Calculated properties

amorphous In-Zn-O with In:Zn = 1:2, Zn atom (bonded to 3 O at 1.84 to 1.92 Å), defect-free, quenched sample 1 by r²SCAN (remark: such values missed their lab check; a learned potential made the glass) → quadrupole coupling C_Q of ⁶⁷Zn 58.0 MHz, field-gradient asymmetry η 0.20
gas-phase electron-impact dissociative ionization e + PCl5 → PCl4⁺ + Cl + 2e by PBE0-D3(BJ)//ωB97X-D3(BJ) (remark: not checked against measurements) → thermochemical threshold energy at 0 K 9.27 eV
non-crystalline In–Ga–Zn oxide with [In]:[Ga]:[Zn] = 2:1:2, In atom (neighbours O at 2.16, 2.18, 2.18, 2.18 and 2.22 Å; nearest metal Zn at 3.05 Å; 1.96 Å from the defect) with the most spin in its sphere at an O vacancy (charge +1; the missing O was bonded to 2 In and 1 Zn; nearest metals In at 2.0 Å, In at 2.1 Å, Zn at 2.3 Å, Zn at 2.9 Å and Ga at 3.6 Å) by r²SCAN (remark: not checked against measurements; a learned potential made the glass; it may ionize in a larger cell; this method's Ga and In couplings were 30 to 70% too small in two measured radicals; the isotropic part lacks core polarization; this form is never the stable one in HSE06) → isotropic ¹¹⁵In hyperfine coupling 1791 MHz, principal ¹¹⁵In hyperfine value (smallest in size) 1742 MHz, principal ¹¹⁵In hyperfine value (middle in size) 1744 MHz, principal ¹¹⁵In hyperfine value (largest in size) 1886 MHz
5-layer stack of WS2 in AbA CaC AcA BaB AbA stacking, sites lettered from the bottom, anions in capitals by DFT-LDA (remark: not checked against measurements; the LDA lacks long-range dispersion) → interlayer binding energy (per interface) 12.38 meV/Å²
low-density a-InGaZnO4 model with ρ = 5.53 g·cm⁻³, O atom (bonded to 2 In, 1 Ga and 1 Zn at 1.88 to 2.35 Å), defect-free, quenched sample 7 by LAK on r2SCAN geometries (remark: such values missed their lab check; a learned potential made the glass) → quadrupole coupling C_Q of ¹⁷O -2.53 MHz
pristine TiN (100) facet, Ru atom (bonded to 7 C) of intact adsorbed tricarbonyl(2,3-dimethylbutadiene)ruthenium, coverage 0.86 per nm² by r2SCAN ΔSCF on r2SCAN+rVV10 geometries (remark: not checked against measurements; less sure for a transition metal in a compound) → core-level Ru 3d5/2 binding-energy shift (relative to Ru bonded to 7 C in gaseous Ru(dmbd)(CO)3, after adding the adsorbate-free surface's work function) -3.28 eV, initial-state part of the Ru 3d5/2 shift (relative to Ru bonded to 7 C in gaseous Ru(dmbd)(CO)3, after adding the adsorbate-free surface's work function) -1.15 eV, final-state (screening) part of the Ru 3d5/2 shift (relative to Ru bonded to 7 C in gaseous Ru(dmbd)(CO)3, after adding the adsorbate-free surface's work function) -2.13 eV
the gas-phase reaction GeCl4 + H2O → GeCl3(OH) + HCl by PBE0-D3(BJ) (remark: not checked against measurements; the barrier from the reactants' complex may be much higher) → activation enthalpy at 298 K (one step, from separated reactants) 85.1 kJ/mol, activation entropy at 298 K and 1 bar (one step, from separated reactants) -134 J/(mol K)
otherwise clean Si(001)-(2×1) with a Ge top layer, reaction GeH2* → GeH* + H* (decomposition of an adsorbed fragment; the group's H moves to a surface Ge atom that is bonded to its site) bridging neighbouring atoms of two dimers in one row (Ge and Ge), 2.36 nm² cell by r2SCAN+rVV10 (remark: the reference surface relaxed to a lower form) → length of the new H-Ge bond in the product 1.54 Å
Hf in place of Al at the 180° domain wall on (21-30) in wurtzite AlN, an IDB* with a kink every 2½ cells, whose step moves those kinks, at +2% biaxial strain across the polar axis, charge +1, one defect per 82 Å² of wall by HSE06 on r2SCAN+rVV10 geometries (remark: not checked against measurements; uncorrected for its images' field, which can attract the wall) → barrier for the wall to step through the defect (easier direction) 0.569 eV, barrier for the wall to step through the defect (harder direction) 0.576 eV, highest overall climb for the wall to pass the defect (easier direction) 0.944 eV, highest overall climb for the wall to pass the defect (harder direction) 0.953 eV
Si(100)(2×1) saturated with one NH2/H pair per dimer (all NH2 on one side of the row), reaction N-H* + SiMe3(NMe2) → N-SiMe3* + HNMe2 (SiMe3(NMe2) = (dimethylamino)trimethylsilane), 1.18 nm² cell by HSE06-D3(BJ)//r2SCAN+rVV10 (remark: not checked against measurements) → reaction energy (from the separated reactants to the adsorbed products) -0.88 eV, reaction energy (from the separated reactants to the separated products) -0.45 eV, desorption energy of the gaseous product 0.43 eV
single phosphorus atom on the (111) face of nickel by transition-state theory on RPBE (remark: the same calculation in r2SCAN+rVV10 missed its lab check on barriers) → rate per path of hopping in the easiest direction (25 °C) 1.1e+10 s⁻¹, rate per path of hopping in the easiest direction (100 °C) 3.6e+10 s⁻¹, rate per path of hopping in the easiest direction (250 °C) 1.4e+11 s⁻¹
non-crystalline In–Ga–Zn oxide with [In]:[Ga]:[Zn] = 3:1:2, O atom (bonded to 2 Ga and 1 Zn; 2.70 Å from the defect) at an O vacancy (charge 0; the missing O was bonded to 1 In, 1 Ga and 2 Zn; nearest metals Ga at 1.7 Å, In at 1.9 Å, Zn at 2.4 Å, Zn at 2.9 Å and Zn at 2.9 Å) by r²SCAN (remark: not checked against measurements; a learned potential made the glass; includes a lasting rearrangement of the glass; with the core hole its sign may differ) → initial-state O 1s binding-energy shift (relative to its element's mean in the defect-free film) 0.38 eV, initial-state O 1s binding-energy shift (relative to the same atom without the defect) 0.34 eV
O-precovered Ru(0001) (0.25 ML, hcp sites, 2×2), Si atom (bonded to H and 3 C) of intact adsorbed SiHMe3, coverage 0.99 per nm² by RPBE ΔSCF on r2SCAN+rVV10 geometries (remark: its lab check passed, but had no case like this; at best metastable, as a reacted form is lower) → core-level Si 2p3/2 binding energy (from the Fermi level, calibrated to one measured line) 100.34 eV
gaseous Al2(OSiMe3)2Cl4 in the saturated vapor over solid Al2(OSiMe3)2Cl4, molecular crystal, space group P21/c, 2 formula units per primitive cell by PBE0-D4//rev-vdW-DF2 (remark: the same calculation in rev-vdW-DF2 missed its lab check on differences between like compounds; melting and decomposition are ignored; this method overstates metal-organics' vapor pressures, on average over tenfold) → mole fraction (at the temperature where the vapor pressure is 1 Torr) 1
Ge(100)-(2×1), with one H on each dimer atom, etch step (*Ge)GeF3 + HCl(g) → *GeH + GeClF3(g) (HCl breaking the last Ge-Ge back bond; once the site has reacted with 2 HF), 1.28 nm² cell by HSE06-D3(BJ)//r2SCAN+rVV10 (remark: not checked against measurements; may include the relief of strain in an etched pit; other bonds change too) → reaction energy (from the separated reactants to the separated products) 1.50 eV, reaction energy (from the separated reactants to the adsorbed products, before desorption) 1.05 eV
4H-silicon carbide in P63mc, #186, N_C-O_i pair, 4H polytype, charge +1, Cs symmetry, local vibrational mode: the highest of 2, an asymmetric C-O-Si stretch by RPBE at r2SCAN's lattice → harmonic wavenumber 1225 cm-1
gallium arsenide, H_As by DD-RSH-CAM (remark: spin-orbit coupling matters here, and is left out) → transition level above valence band (+2/0) 0.52 eV, transition level below conduction band (+2/0) 1.05 eV, transition level above valence band (0/-2) 1.09 eV, transition level below conduction band (0/-2) 0.48 eV
acac adlayer/RhAl(110) (Al/Rh termination), 1.01 nm² cell, acac: acetylacetonate by r2SCAN+rVV10//rev-vdW-DF2 (remark: not checked against measurements; the surface itself rearranges) → mean formation energy per adsorbate (4.9 per nm², against CH4(g), H2O(g) and H2(g)) 5.40 eV
hydroxylated (-111) surface of monoclinic ZrO2 with 4.5 bridging OH groups per nm², N atom (in C6H6N; bonded to H and C, and to Zr of the surface) of the adsorbed product of the step OH* + aniline → NHPh* + H2O, coverage 0.75 per nm² by PBEsol ΔSCF on r2SCAN+rVV10 geometries (remark: its lab check passed, but had no case like this; the product may have lower forms) → core-level N 1s binding energy (from the vacuum level of the adsorbate-free surface, calibrated to one measured line) 402.09 eV
HfO2 (polar orthorhombic, Pca2_1) with Al on 6.25% of cation sites and O-site vacancies of which 1.56% of O sites are compensating and 3.12% uncompensated, stress-free, one quasi-random Hf30Al2O61 cell, single domain, axis 1 the long one and 3 along the polarization as counted from fluorite by HSE (remark: not checked against measurements) → elastic constant C44 85 GPa, elastic constant C55 72 GPa, elastic constant C66 111 GPa
gas-phase dissociative ionization e⁻ + Ru(allyl)Br(CO)2 → Ru(allyl)(CO)2 + Br⁺ + 2 e⁻ by ωB97M-V//ωB97X-D3(BJ) (remark: not checked against measurements) → thermochemical threshold energy at 0 K 14.23 eV
C in Fd-3m, K on C's site, with the pure elements as reservoirs by rev-vdW-DF2 with HSE06 band edges (remark: not converged with the cell's size; not checked against measurements) → formation energy with Fermi level in mid gap 18.89 eV, most stable charge with Fermi level in mid gap 0.00 e
diffusion of the Mo self-interstitial along the coincidence interface of tetragonal MoSi2(110) with β-Si3N4(0001), matched at 3:1 surface cells, rotated by 29.9°, Si3N4 strained by 3.1% and 2.8% by GGA-PBEsol (remark: the same calculation in r2SCAN missed its lab check; an idealized interface; metastable, as the host can rebuild around the defect; a path might leave an antisite behind) → migration barrier (along [-111]) 2.71 eV, migration barrier (in the plane, perpendicular to [-111]) 2.71 eV, migration barrier in the easiest direction minus the bulk's 1.48 eV, migration barrier in the easiest direction minus the bulk's, plus the segregation energy -5.70 eV
CHNH2* on Si-terminated C54-TiSi2(111) by rev-vdW-DF2 → net Bader charge on the adsorbate -0.94 e, work function change on adsorption (one adsorbate per 1.36 nm²) -0.47 eV, highest harmonic wavenumber of the adsorbate 3439 cm-1
gas-phase reaction ZrMeCl3 → ZrCl3 + Me by a collision-limit estimate on r2SCAN-D4//PBE0-D3(BJ) (remark: not checked against measurements) → log10 of an upper bound on the high-pressure rate constant in s⁻¹ (200 °C) -13.1, log10 of an upper bound on the high-pressure rate constant in s⁻¹ (300 °C) -7.8, log10 of an upper bound on the high-pressure rate constant in s⁻¹ (400 °C) -4.0
gaseous Be(OEt)2 by PBE0-D3(BJ) → dipole moment 1.31 D, HOMO energy -7.69 eV, computed HOMO-LUMO gap 7.41 eV, zero-point energy 375.2 kJ/mol, standard entropy at 298 K 404 J/(mol K), harmonic wavenumber of the strongest infrared band 1595 cm-1
gas-phase dissociation Hf(OEt)3 → Hf(OEt)2 + OEt by r2SCAN-D4//ωB97X-D3(BJ) (remark: not checked against measurements; a structure keeps a stray imaginary mode) → bond dissociation energy at 0 K 5.14 eV
orthorhombic iridium monosilicide in Pnma, #62, Ir_Si by r²SCAN (remark: the perfect crystal would probably distort at 0 K; the crystal distorts easily, so it may depend on the cell) → relaxation volume (96-site supercell) 3.5 Å³, Bader charge of the antisite Ir atom -0.39 e
gas-phase reaction WCl(NH2)5 → W(NH2)5 + Cl by a collision-limit estimate on CCSD(T)//PBE0-D3(BJ) (remark: not checked against measurements) → log10 of an upper bound on the high-pressure rate constant in s⁻¹ (200 °C) -11.6, log10 of an upper bound on the high-pressure rate constant in s⁻¹ (300 °C) -6.5, log10 of an upper bound on the high-pressure rate constant in s⁻¹ (400 °C) -2.9
clean Cu(111), reaction Ti(NMe2)4 → Ti(NMe2)3* + NMe2* (Ti(NMe2)4 = tetrakis(dimethylamido)titanium), 0.88 nm² cell, gas at 10 Pa by transition-state theory on optB88-vdW//r2SCAN+rVV10 (remark: r2SCAN+rVV10 missed its lab check on sticking probabilities; crowded by its periodic images; the product can fall back, so it assumes a further step that takes 1 s) → log10 of the net rate per site in s⁻¹, ignoring competing reactions (150 °C) -5.1, log10 of the net rate per site in s⁻¹, ignoring competing reactions (250 °C) -7.4, log10 of the net rate per site in s⁻¹, ignoring competing reactions (350 °C) -8.9, log10 of the net rate per site in s⁻¹, ignoring competing reactions (450 °C) -10.0
isolated neutral Sc–Ta atom pair, lowest electronic state found, spin-unrestricted by scalar-relativistic Hartree-Fock (remark: unlike r2SCAN's) → net number of unpaired spins (1.3 Å apart) 2, net number of unpaired spins (1.4 Å apart) 2, net number of unpaired spins (1.5 Å apart) 2, net number of unpaired spins (1.6 Å apart) 2, net number of unpaired spins (2 Å apart) 4, net number of unpaired spins (2.2 Å apart) 4
OH-terminated a-SiO2, 4.1 OH/nm², etch step (*O)2SiF2 + HF(g) → (*O)SiF3 + *OH (HF breaking the Si-O back bond, with a neighbouring group of the surface as the proton's relay; once the site has reacted with 1 HF), at a site where one Si atom starts bonded to F at 1.57, F at 1.57, O at 1.61, O at 1.61 Å, 1.45 nm² cell by ωB97M-V//r2SCAN+rVV10 with a CCSD(T) cluster correction (remark: r2SCAN+rVV10 missed its lab check on barriers; a higher saddle may lie on the way; one patch of a glass that a learned potential made; one site of one small amorphous model; the surface is metastable, as it has a lower form) → activation barrier (from the adsorbed state) 1.93 eV, transition-state energy (relative to the separated reactants) 1.22 eV, reverse barrier 1.76 eV